LDA on r2SCAN+rVV10 geometries run on (111) slab in vacuum with 5 cation layers cleaved from bulk cubic HfO2 (space group P-43m), 2 H2O adsorbed on each surface per 44 Å² cell (remark: not checked against measurements; the film left that phase as it relaxed, and what it became depends on the search) finished: surface excess energy per unit area relative to the parent crystal and gaseous H2O at 0 K, averaged over both sides = 0.109 J/m^2, relative energy ΔE taking the bulk m-phase (P21/c) and isolated H2O at 0 K as zero = 157.9 meV per cation
HSE06 on r2SCAN+rVV10 geometries run on freestanding (110)-oriented tetragonal ZrO2 (P42/nmc) thin film with a thickness of 2 cation layers, each surface loses 2 O per 26 Å² cell and gains 2 F per O lost, hkl referred to a 3.6 × 3.6 × 5.2 Å cell (remark: not checked against measurements; the film left that phase as it relaxed, and what it became depends on the search) finished: slab excess energy over the bulk crystal and isolated HF and H2O at 0 K, divided by the combined area of both faces = -1.485 J/m^2, total energy referenced to the monoclinic (P21/c) bulk crystal and isolated HF and H2O at T = 0 K = -1130.3 meV per cation, size of the vacuum-level shift from one face to the other = 0.00 eV